First-principles data

Task: estimate the AM05 result for Se substituting for N in Ba3ZnN2O in P4/mmm (1 in 8).
Answer: calculated widest band gap in the vicinity of the Fermi level 0.381 eV and calculated gap between the highest occupied and lowest unoccupied levels 0.000 eV

Q: What does r²SCAN give for an O substitutional on N (ON) in ScZrN in P3m1 (on 1 of 9 sublattice sites)?
A: The substitutional energy is -1.89 eV.

Task: estimate the mBEEF result for TaTiNb16 in C2/m.
Answer: DOS near EF (about ±0.4 eV) 1.391 states/eV per atom

Q: What does PBEsol give for a neutral Ge vacancy defect (VGe) in LaZnRhGe2 in I-4m2 (cell size N_atoms = 25)?
A: The DOS near EF (about ±0.4 eV) is 0.570 states/eV per atom.

Q: What does HSE06 give for SmRh2Ge2 (100) in I4/mmm (thickness t = 4.1 Å)?
A: The DOS near EF (about ±0.2 eV) is 0.524 states/eV per atom, the spin polarization near the Fermi level is 20.52 % and the largest local spin magnetic moment μ_spin is 5.837 μ_B.

Q: What does PBEsol give for a neutral Ba vacancy defect (VBa) (site 3 of 3) in ordered BaSe0.25Te0.75 in Pmmm (32-atom supercell, referenced to the pure elements) (remark: doubtful)?
A: The ΔEf is 6.24 eV.

Q: What does SevenNet-0 (machine-learned potential) give for NbV5MoMn in Amm2?
A: The atomic volume is 13.9 Å³/atom.

Task: estimate the r²SCAN result for a Zn substitutional on Ag (ZnAg) (next to 12 Ag) in RhAg7 in Fm-3m (14.3% Zn substitution).
Answer: DOS near EF (about ±0.4 eV) 0.374 states/eV per atom

Q: What does r2SCAN+SOC give for ordered GaP0.25Sb0.75 in R3m?
A: The DOS near EF (about ±0.4 eV) is 0.038 states/eV per atom.

Task: estimate the r²SCAN result for a Ni substitutional on Ru (NiRu) (next to 6 Ru and 8 Zr) in Zr2Ru3In in P4/mmm (on 1 of 12 sublattice sites).
Answer: a-axis length 3.258 Å, c-axis length 9.596 Å, mean dopant-site bond length (CN = 14) 3.002 Å and relative change in mean atomic volume -0.251 %

Task: estimate the rMS-RPBEl result for a Sc substitutional on Sn (ScSn) in fluorite-type PtSn2 (on 1 of 16 sublattice sites) (remark: doubtful: it includes the strain energy of another functional's geometry).
Answer: substitutional energy -1.75 eV

Q: What does r²SCAN give for Ge substituting for Sb (next to 3 Pt) in Ba2PtCuSb2 in P-6m2 (1 in 8)?
A: The DOS near EF (about ±0.4 eV) is 0.345 states/eV per atom.

Task: estimate the HSE06 result for a neutral Ga antisite on the Sn site (GaSn) in MgGaSnN3 in Cc (cell size N_atoms = 36) (remark: doubtful: a missing or small moment may come from starting with too little spin, or none).
Answer: calculated widest band gap in the vicinity of the Fermi level 2.418 eV and calculated gap between the highest occupied and lowest unoccupied levels 0.000 eV

Task: estimate the r2SCAN+D4 result for Ca2BiAsO6 in Cmc21 (remark: doubtful: it includes the strain energy of another functional's geometry).
Answer: ΔHf -2.37 eV/atom

Task: estimate the r²SCAN result for Ga2V2O7 (110) in C2/m (thickness t = 14.6 Å).
Answer: electron affinity (EA) 4.61 eV

Task: estimate the BLYP result for Pb substituting for Cu in CuInGe2O6 in R3 (1 in 4) (remark: doubtful: it includes the strain energy of another functional's geometry).
Answer: substitutional energy -0.38 eV

Q: What does HSE06 give for the (100) surface of K2TlPO4 in Imm2 (11.3 Å film)?
A: The calculated smallest direct gap is 4.573 eV.

Q: What does r2SCAN+D4+SOC give for Ra2MgF6 (100) in I4/mmm (thickness t = 8.2 Å)?
A: The calculated bandgap is 6.31 eV.

Task: estimate the PET-OMAD-S (machine-learned potential) result for ordered LaYAl1.5Ga0.5 in P-4m2.
Answer: polycrystalline transverse sound velocity 2.079 km s⁻¹ and θD from the mean sound velocity 239.9 K

Task: estimate the HSE06 result for Th2N2S in P-3m1.
Answer: calculated bandgap 2.41 eV

Q: What does PET-OMAD-S (machine-learned potential) give for Zr2NbCN2 in I4/mmm?
A: The lowest q = 0 optical phonon frequency ν_opt (minus sign if imaginary) is 162.8 cm^-1.

Task: estimate the vdW-DF3-opt1 result for a Fe substitutional on In (FeIn) in B1 InP (6.25% Fe substitution).
Answer: DOS near EF (about ±0.4 eV) 0.500 states/eV per atom

Q: What does HSE06 give for a Ga substitutional on B (GaB) in Ca3Pd9B2Ge in P-3m1 (on 1 of 4 sublattice sites)?
A: The DOS near EF (about ±0.4 eV) is 0.272 states/eV per atom.

Q: What does PBEsol+DMFT give for Co5NiAl2 in Amm2?
A: The largest local d moment surviving at long times in the paramagnet is 0.578 μ_B, the max. instantaneous d moment is 1.506 μ_B and the mass enhancement factor is 1.869.

Task: estimate the HSE06 result for Ba2CuAgAs2 in Amm2.
Answer: ΔHf -0.83 eV/atom

Q: What does rVV10 give for Ag2WSe4 in I-42m?
A: The lowest q = 0 optical phonon frequency ν_opt (minus sign if imaginary) is 37.87 cm^-1.

Q: What does r²SCAN give for Sc2GaTe (110) in Cmcm (thickness t = 8.0 Å)?
A: The electron work function is 3.11 eV.

Task: estimate the r²SCAN result for a neutral Pd vacancy defect (VPd) (site 1 of 3) in Pt3Pd5 in R-3m (supercell size: 32 atoms, chemical potential limit: Pt-rich).
Answer: ΔEf 0.92 eV

Q: What does PBEsol give for NaCuBrI (11-20) in P3m1 (thickness t = 8.7 Å)?
A: The VBM depth below vacuum is 4.59 eV.

Task: estimate the PET-OMat-S (machine-learned potential) result for Ba4PdCuZn2 (11-20) in P-6m2 (thickness t = 8.9 Å).
Answer: specific surface energy 0.35 J/m^2

Task: estimate the r2SCAN+SOC result for a Sb substitutional on Si (SbSi) in Nb3Si2 in P4/mbm (on 1 of 12 sublattice sites).
Answer: DOS near EF (about ±0.4 eV) 0.559 states/eV per atom

Q: What does PBEsol+DMFT give for MoIr6Rh in P-6m2?
A: The largest local d moment surviving at long times in the paramagnet is 0.118 μ_B and the max. instantaneous d moment is 1.757 μ_B.